Computed values

Calculations on a neutral aluminum vacancy (site 1 of 2) in gamma-AlH3 (calculated in a cell of 48 atoms) with PBEsol yield a net spin magnetic moment per cell of 0.999 Bohr magnetons and a largest local spin magnetic moment μ_spin of 0.157 Bohr magnetons. With WC, we obtain for C substituting for N (site 4 of 4) in MgZnSi2N4 (P21) (12.5% C) a net spin magnetic moment per cell of 1 Bohr magnetons and a largest local spin magnetic moment μ_spin of 0.345 Bohr magnetons. With PBEsol, we obtain for boron replacing silicon in α-quartz SiO2 (P3221) (substituted fraction x = 1/9) a net spin magnetic moment per cell of 1 Bohr magnetons and a largest local spin magnetic moment μ_spin of 0.162 Bohr magnetons. With PBEsol, we obtain for chlorine replacing oxygen in tetragonal scheelite BiVO4 (I41/a) (12.5% Cl doping) a net spin magnetic moment per cell of 1 Bohr magnetons. With PBE+D3(BJ), we obtain for yttrium replacing strontium in orthorhombic SrH4O3 (Pmc21) (substituted fraction x = 1/4) (remark: doubtful) a net spin magnetic moment per cell of 0.469 Bohr magnetons and a largest local spin magnetic moment μ_spin of 0.017 Bohr magnetons. Calculations on a neutral H interstitial in MgZn5Se3Te3 (P3m1) (36-atom cell) with r2SCAN (remark: doubtful) yield a net spin magnetic moment per cell of 0.163 Bohr magnetons and a largest local spin magnetic moment μ_spin of 0.022 Bohr magnetons. With PBEsol, we obtain for Bi substituting for Si in Sn3Si3N8 (P-6) (1 in 6) (remark: doubtful: the k-mesh, or the interpolation on it, may be too coarse) a net spin magnetic moment per cell of 0.314 Bohr magnetons and a largest local spin magnetic moment μ_spin of 0.061 Bohr magnetons. Calculations on a neutral silicon vacancy in rhombohedral Ru4Pb3Si (R3) (calculated in a cell of 32 atoms) with PBEsol (remark: doubtful: the moment doesn't fit the electron count, so bands are partly filled on this k-mesh) yield a net spin magnetic moment per cell of 0.777 Bohr magnetons and a largest local spin magnetic moment μ_spin of 0.087 Bohr magnetons. Calculations on arsenic replacing sulfur (site 2 of 3) in hexagonal Na2Sr2CS (P-6) (substituted fraction x = 1/6) with RPBE+D3 (remark: doubtful) yield a net spin magnetic moment per cell of 1 Bohr magnetons. Calculations on bismuth replacing tellurium (site 1 of 3) in trigonal WMoSTe3 (P-3m1) (substituted fraction x = 1/18) with r2SCAN+rVV10 (remark: doubtful) yield a net spin magnetic moment per cell of 0.250 Bohr magnetons and a largest local spin magnetic moment μ_spin of 0.039 Bohr magnetons. Calculations on silicon replacing arsenic (site 5 of 6) in monoclinic Ga2AlAs3 (Pm) (substituted fraction x = 1/12) with BLYP (remark: doubtful) yield a net spin magnetic moment per cell of 0.000 Bohr magnetons and a largest local spin magnetic moment μ_spin of 0.000 Bohr magnetons. With mBJ, we obtain for antimony replacing tellurium in orthorhombic Mg2SeTe (Pmn21) (substituted fraction x = 1/8) a net spin magnetic moment per cell of 1 Bohr magnetons and a largest local spin magnetic moment μ_spin of 0.285 Bohr magnetons.